Computed values

| crystal | symmetry | case | method | remark | highest-frequency Γ mode without LO–TO splitting [cm-1] |
|---|---|---|---|---|---|
| tetragonal In3As2Sb | I-4m2 | - | PET-OMAD-S (machine-learned potential) | without LO-TO splitting | 202 |
| hexagonal TiZr2NbN4 | P-6m2 | - | PET-MAD-S 1.6 (machine-learned potential) | without LO-TO splitting | 671 |
| D022 TiAl3 | I4/mmm | +0.75% biaxial strain in the (001) plane | DFT-PBE | without LO-TO splitting | 333 |
| tetragonal InGa2As3 | I-4m2 | - | PET-OMAD-S (machine-learned potential) | without LO-TO splitting | 246 |
| tetragonal GaAlSb2 | P-4m2 | - | PET-OMAD-S+D3(BJ) (machine-learned potential) | without LO-TO splitting | 335 |
| gamma-TiAl | P4/mmm | +3% biaxial strain in the (001) plane | DFT (r2SCAN) | without LO-TO splitting | 313 |
| NaN3 | R-3m | - | DFT-PBEsol | without LO-TO splitting | 2251 |
| monoclinic NbMo3 | P2/m | - | DFT-PBEsol | without LO-TO splitting | 264 |
| rhombohedral RbO3F | R3m | - | DFT (r2SCAN) | without LO-TO splitting | 1028 |
| tetragonal GaAl2P3 | I-4m2 | - | DFT-PBEsol | without LO-TO splitting | 448 |
| cubic TiSiO4 | F-43m | - | MACE-MPA-0 (machine-learned potential) | without LO-TO splitting | 1008 |
| NaCl-type YS | - | - | DFT-PBE | without LO-TO splitting | 282 |